Simulation summary

Task: estimate the DFT (r2SCAN) result for cubic MgMnZn₄ [F4̄3m].
Answer: density 6.23 g/cm^3, ΔE vs. competing phases 14 meV/atom, E_coh per atom 1.93 eV/atom and N(E_F) 0.22 per eV per atom

Q: What does DFT (r2SCAN) give for monoclinic NaNi₂O₄ [C2/m]?
A: The density is 4.50 g/cm^3, the ΔE vs. competing phases is 32 meV/atom, the E_coh per atom is 4.34 eV/atom and the N(E_F) is 0.50 per eV per atom.

Q: What does r²SCAN+U give for monoclinic Fe₉V₃O₁₆ [P2/m]?
A: The density is 5.02 g/cm^3 and the ΔE vs. competing phases is 10 meV/atom.

Q: What does DFT (r2SCAN) give for hexagonal LiVO₂ [P6̄m2] (nonmagnetic calculation)?
A: The density is 4.53 g/cm^3 and the E_coh per atom is 5.52 eV/atom.
When LiVO2 (R-3m) is measured, the density is 4.4 g/cm³.

Task: estimate the DFT (PBE) result for Heusler MgPd₂In.
Answer: density 8.55 g/cm^3, ΔE vs. competing phases -49 meV/atom, E_coh per atom 3.47 eV/atom and N(E_F) 0.38 per eV per atom

Task: estimate the DFT (PBE) result for elpasolite K₂LiGaF₆.
Answer: density 3.35 g/cm^3, ΔE vs. competing phases -23 meV/atom and E_coh per atom 4.13 eV/atom

Task: estimate the r²SCAN+U result for trigonal Mn₂VCl₆ [P3̄1m].
Answer: density 3.16 g/cm^3

Q: What does DFT (PBE) give for Mn2MoN3 [Cmcm]?
A: The density is 7.18 g/cm^3, the ΔE vs. competing phases is 2 meV/atom, the E_coh per atom is 5.32 eV/atom and the N(E_F) is 0.39 per eV per atom.

Q: What does DFT (r2SCAN) give for GdSnGe [Cmcm]?
A: The density is 7.90 g/cm^3, the ΔE vs. competing phases is -4 meV/atom, the E_coh per atom is 4.37 eV/atom and the N(E_F) is 0.42 per eV per atom.

Q: What does DFT (r2SCAN) give for tetragonal ThScAs [I4/mmm]?
A: The density is 8.10 g/cm^3, the ΔE vs. competing phases is 68 meV/atom, the E_coh per atom is 5.29 eV/atom and the N(E_F) is 0.86 per eV per atom.

Task: estimate the DFT (PBE) result for cubic CsNbCl₆ [F4̄3m].
Answer: density 2.39 g/cm^3, ΔE vs. competing phases -35 meV/atom and E_coh per atom 3.60 eV/atom

Task: estimate the DFT (r2SCAN) result for hexagonal LuMn₃CoB [P6/mmm].
Answer: density 8.24 g/cm^3, E_coh per atom 4.34 eV/atom and N(E_F) 0.54 per eV per atom

Q: What does DFT (r2SCAN) give for Mn4Sc3N8 [R-3m]?
A: The density is 5.21 g/cm^3, the ΔE vs. competing phases is 81 meV/atom, the E_coh per atom is 5.33 eV/atom and the N(E_F) is 0.12 per eV per atom.

Task: estimate the DFT (r2SCAN) result for orthorhombic LiRhTiO₄ [Imma].
Answer: density 4.98 g/cm^3, ΔE vs. competing phases -3 meV/atom and E_coh per atom 5.55 eV/atom
In experiments on LiRhTiO4 (spinel, Fd-3m), the density is 4.94 g/cm³ (X-ray).

Q: What does DFT (r2SCAN) give for CrVO4-type VPO₄?
A: The density is 3.77 g/cm^3, the ΔE vs. competing phases is -52 meV/atom and the E_coh per atom is 5.79 eV/atom.

Q: What does DFT (r2SCAN) give for tetragonal MoFeGe₃ [P4̄c2]?
A: The density is 7.76 g/cm^3, the ΔE vs. competing phases is 221 meV/atom, the E_coh per atom is 4.27 eV/atom and the N(E_F) is 0.29 per eV per atom.

Task: estimate the r²SCAN+rVV10 result for BaTiSe3 [Cmc21].
Answer: density 5.43 g/cm^3, ΔE vs. competing phases -5 meV/atom and E_coh per atom 4.83 eV/atom

Task: estimate the DFT (PBE) result for orthorhombic InCl [Pnma].
Answer: density 3.99 g/cm^3, ΔE vs. competing phases 4 meV/atom and E_coh per atom 2.73 eV/atom
When InCl (P213) is measured, the density is 4.19 g/cm³ (yellow form) and the cohesive energy is 2.95 eV per atom.

Task: estimate the r²SCAN+rVV10 result for triclinic VReO₆ [P1].
Answer: density 5.81 g/cm^3 and E_coh per atom 5.76 eV/atom

Q: What does r²SCAN+U+rVV10 give for monoclinic CuVF₆ [P2₁/c]?
A: The density is 4.05 g/cm^3 and the ΔE vs. competing phases is 57 meV/atom.

Q: What does DFT (PBE) give for orthorhombic HgCd₂I₆ [F222]?
A: The density is 2.65 g/cm^3, the ΔE vs. competing phases is 16 meV/atom and the E_coh per atom is 1.56 eV/atom.

Q: What does DFT (PBE) give for Mn2IrPd [P4/mmm]?
A: The density is 12.12 g/cm^3, the ΔE vs. competing phases is 38 meV/atom, the E_coh per atom is 4.98 eV/atom and the N(E_F) is 0.79 per eV per atom.

Task: estimate the DFT (r2SCAN) result for tetragonal Ba₃Ru₂As₂F₄ [I4/mmm].
Answer: density 6.26 g/cm^3, ΔE vs. competing phases -4 meV/atom, E_coh per atom 5.20 eV/atom and N(E_F) 0.12 per eV per atom

Task: estimate the DFT (r2SCAN) result for tetragonal RbU₂O₆ [P4/nmm].
Answer: density 7.04 g/cm^3, ΔE vs. competing phases 43 meV/atom and E_coh per atom 6.39 eV/atom

Task: estimate the DFT (r2SCAN) result for tetragonal LuV₂Ga₄ [I4/mmm].
Answer: density 8.39 g/cm^3

Q: What does DFT (PBE) give for α-PbO2-type SnO₂?
A: The density is 6.76 g/cm^3, the ΔE vs. competing phases is 18 meV/atom and the E_coh per atom is 4.73 eV/atom.
As measured, SnO2 (P42/mnm) has a cohesive energy of 4.76 eV per atom (heats of formation). As measured, SnO2 (cassiterite, P42/mnm) has a density of 6.9 g/cm³ (specific gravity).

Task: estimate the DFT (r2SCAN) result for orthorhombic Lu₃AsTe₂Cl₂ [Cmmm].
Answer: density 6.57 g/cm^3, ΔE vs. competing phases 47 meV/atom and E_coh per atom 4.76 eV/atom

Q: What does DFT (r2SCAN) give for monoclinic AgAsP₂S₆ [P2₁]?
A: The density is 3.15 g/cm^3, the ΔE vs. competing phases is 15 meV/atom and the E_coh per atom is 3.26 eV/atom.

Task: estimate the DFT (r2SCAN) result for Hf4O5S3 [R3].
Answer: density 8.46 g/cm^3, ΔE vs. competing phases 108 meV/atom and E_coh per atom 6.99 eV/atom

Q: What does r²SCAN+U give for monoclinic MgMnSi₂O₆ [P2₁/c]?
A: The density is 3.56 g/cm^3 and the ΔE vs. competing phases is -9 meV/atom.
In the lab, MgMnSi2O6 (P21/c) shows a density of 3.66 g/cm³ (kanoite).

Task: estimate the DFT (PBE) result for tetragonal Pd₅Au₂Hg [I4/mmm].
Answer: density 14.02 g/cm^3, ΔE vs. competing phases 28 meV/atom, E_coh per atom 3.18 eV/atom and N(E_F) 0.65 per eV per atom

Q: What does r²SCAN+U give for tetragonal Ba₂CoF₆ [I4/mmm]?
A: The density is 5.46 g/cm^3 and the ΔE vs. competing phases is 6 meV/atom.